First-principles data

At the DFT (r2SCAN) level, La on Ti's site in Ti5Si3 in P63/mcm (the lowest of the inequivalent sites) (remark: not checked against measurements) shows a heat of solution of lanthanum (references: bulk La and bulk Ti) of 2.52 eV.

According to DFT (PBEsol), Zn-Zr co-doped wurtzite AlN with 8.33% Zn and 8.33% Zr on the cation sites ((0001) film, +3% biaxial strain, Al40Zn4Zr4N48 SQS cell, homogeneous polarization switching via the h-BN-like structure) (remark: the same calculation in r2SCAN+rVV10 missed its lab check; real films switch at far lower fields) has an ideal coercive field from the steepest point of the switching energy profile, forward of 15.5 MV/cm and an Ec,int from the path's maximum slope, backward direction of 16.0 MV/cm.

According to DFT (r2SCAN), a Si vacancy defect adjacent to Si-site P in hafnon (HfO4Si) (q = -3) (remark: such values missed their lab check) has an initial-state O 1s BE shift vs. pristine bulk (one atom, 3.0 Å from defect center) of -2.48 eV, an initial-state O 1s BE shift vs. pristine bulk (one atom, 3.2 Å from defect center) of 0.20 eV, an initial-state O 1s BE shift vs. pristine bulk (one atom, 3.5 Å from defect center) of 0.32 eV, an initial-state O 1s BE shift vs. pristine bulk (one atom, 4.2 Å from defect center) of -2.46 eV and an initial-state O 1s BE shift vs. pristine bulk (one atom, 4.7 Å from defect center) of 0.33 eV.

According to RPBE on rescaled r2SCAN geometries, a free-standing 0.63 nm diameter [001] nanowire of Pt2Si in I4/mmm (12 atoms per repeat, as Pt8Si4, 300 K, current along the wire) (remark: not checked against measurements) has a ballistic quantum conductance at ΔEF = -0.2 eV of 1.86 G₀, a ballistic quantum conductance at ΔEF = -0.1 eV of 2.03 G₀, a ballistic quantum conductance at ΔEF = +0.1 eV of 2.66 G₀ and a ballistic quantum conductance at ΔEF = +0.2 eV of 1.85 G₀.

According to CCSD(T)//ωB97X-D3(BJ), the gas-phase dissociative ionization e⁻ + TiCpBr2 → TiCpBr⁺ + Br + 2 e⁻ (remark: not checked against measurements; some of this molecule's thresholds have a large triples correction) has a thermochemical threshold Eth(0 K) of 10.67 eV.

At the rev-vdW-DF2 with spin-orbit coupling level, a parallel bilayer of CdI2-type ZnBr2 on HfSe2 in AbC BcA stacking (sites lettered from the bottom, anions in capitals, strained to a common lattice) (remark: not checked against measurements) shows a VB edge position at Γ relative to E_vac on the upper side of -5.429 eV, a share of the VBM partial charge density in layer 1 from the bottom of 100 %, a share of the VBM partial charge density in layer 2 from the bottom of 0.00 %, a conduction band minimum at M relative to the top vacuum level of -5.114 eV, a layer-projected weight of the conduction band minimum (CBM) on layer 1 from the bottom of 99 % and a layer-projected weight of the conduction band minimum (CBM) on layer 2 from the bottom of 1 %.

According to r2SCAN + one-dimensional multiphonon theory with HSE06 coupling, O in an interstitial position adjacent to a Si vacancy defect in 4H-CSi in P63mc, no. 186 (h configuration on the Si sublattice, M(q = +1) = 1 μ_B, M(q = 0) = 0 μ_B) (remark: the same atoms are lower as another defect; the spin is unsure; may be a broken-symmetry spin state; the carrier changes its orbital on the way; such values missed their lab check badly, and real capture can be far faster) has a direct nonradiative multiphonon hole capture cross section at room temperature, initial charge state 0 of 2.6e-15 cm².

According to rev-vdW-DF2, a subsurface N interstitial at the Ru(10-15) stepped surface (9.9 N/nm² adlayer (10 per cell), weakest-bound atom placed in its most stable position 2.15 to 4.3 Å beneath the surface, all others adsorbed) has a ν_min(N) (lowest of 3 modes, fixed host) of 451 1/cm, a wavenumber ν̃ of the second highest of three localised nitrogen vibrations in a static lattice of 489 1/cm and a N vibrational frequency (highest of three modes, frozen lattice) of 528 1/cm.

According to TASK, substitutional Ga on an Al site near the amorphous Al2O3/amorphous InGaZn4O7 interface (1.8 Å from interface 2 in a-Al2O3, coordinated by 5 O) (remark: one site in one model; one charge is only metastable; the glass itself may hold the carrier; involves a charge at which the stack's own anions bond to each other; not converged with the cell's size; the same calculation in HSE06 missed its lab check) has a (+2/0) charge transition level above the VBM of amorphous InGaZn4O7 of -0.48 eV.

According to optB86b-vdW on r2SCAN geometries, Nb diffusing by the vacancy mechanism in RuSi in Pm-3m, no. 221 (Si sublattice, paired with V_Si, rich limits at the elemental references or the onset of spontaneous vacancy formation, other compounds not considered) (remark: the same calculation in r2SCAN missed its lab check; may not be converged with the cell's size; diffusion in real samples may be far faster) has a diffusion activation energy at the equilibrium vacancy concentration under Ru-rich conditions of 3.50 eV and a diffusion activation energy at the equilibrium vacancy concentration under Si-rich conditions of 4.10 eV.

At the DFT (r2SCAN) level, an In atom (with a share of the trapped electrons; neighbours O at 2.11, 2.11 and 2.18 Å; nearest metal Zn at 2.90 Å; 1.37 Å from the defect) at an O vacancy (charge 0; the missing O was bonded to 2 In and 2 Zn; nearest metals In at 1.4 Å, Zn at 1.7 Å, In at 2.6 Å, Zn at 2.7 Å and Zn at 3.0 Å) in amorphous indium zinc oxide with an atomic In:Zn ratio of 1:1 (remark: such values missed their lab check, which had only other elements; a learned potential made the glass; it may ionize in a larger cell) shows a C_Q(¹¹⁵In) of 384 MHz and an EFG asymmetry parameter η of 0.26.

According to hybrid DFT (HSE06), V_Si near the SiO2/Si0.75Ge0.25(001) interface (Si0.75Ge0.25 pseudomorphic to Si) (depth in Si0.75Ge0.25 = 5.0 Å relative to interface 1, first-shell neighbours 1×Ge, 3×Si) (remark: one site in one model; a nearby site is lower; a lower state of another sort isn't counted; not converged with the cell's size; this method missed its lab check; includes rebonding) has a defect transition level above the valence band of Si0.75Ge0.25 for charge +1 → 0, without lattice relaxation after the transition of 0.14 eV, an energy gained by relaxing the defect in charge state 0 from the geometry of charge state +1 of 0.09 eV, a defect transition level above the valence band of Si0.75Ge0.25 for charge 0 → +1, without lattice relaxation after the transition of -0.26 eV, an energy gained by relaxing the defect in charge state +1 from the geometry of charge state 0 of 0.32 eV and a ΔQ between the relaxed geometries of charge states +1 and 0 of 5.5 amu^½ Å.